Simulation summary

Crystal; Space group; Case; Functional; Remark; Result
Ti5Cu3Ga2; P3m1; -; rev-vdW-DF2; -; magnetic moment 0.0 μ_B/atom
GaAl2PAs2; Imm2; -; PBE0@PBE; -; computed E_g^dir 3.060 eV
C48H26N20; P-1; -; HISS; doubtful: the gap is so narrow that the bands may be crossed or inverted; computed E_g^dir 0.172 eV
Cs2TaBr4I2; I4/mmm; -; DFT (r2SCAN); doubtful: a missing or small moment may come from starting with too little spin, or none; average DOS within approximately ±0.2 eV of the Fermi level 1.052 states/eV per atom
Bi2TeO6; Cmce; under 9 GPa; DFT (r2SCAN); -; "cell parameter a 5.302 Å; length of lattice vector b 15.96 Å; lattice constant c 5.339 Å; density 9.433 g/cm3; average nearest-neighbor distance 2.045 Å; d_min(Te–first shell) 1.853 Å"
Pt8GaGe2; Immm; -; DFT (PBEsol); without LO-TO splitting; ω_max(Γ) 216 cm-1
C24H20ClNO2Te2; P-1; -; rVV10; doubtful; orientationally averaged effective hole mass (harmonic average) 6.134 m₀
TiAlO3; Pnma; (001) biaxial strain, ε = +4.5%; SCAN; -; "reflectivity R(λ = 589 nm) 10.05 %; n at 589 nm 1.926; extinction coefficient at 589 nm 0.050; n at 193 nm 2.234; extinction coefficient at 193 nm 1.307"
HfCo2Ni2Al3; P-4m2; -; DFT (r2SCAN); -; average DOS within approximately ±0.2 eV of the Fermi level 0.733 states/eV per atom
Cu2HPO4; P1; -; DFT (r2SCAN); doubtful: it includes the strain energy of another functional's geometry; formation energy from the elements -1.4 eV atom⁻¹
Sr5Cu; P4/mmm; -; SevenNet-0 (machine-learned potential); -; "elastic stiffness coefficient c44 3.11 GPa; VRH Poisson's ratio 0.347; isotropic aggregate V_P 2.565 km s⁻¹; S-wave velocity of the polycrystalline material 1.241 km s⁻¹; Debye temperature from elastic wave velocities 117.7 K"
CO2; Pa-3; -; HSE06+D3; -; conduction-band effective mass 0.71 m₀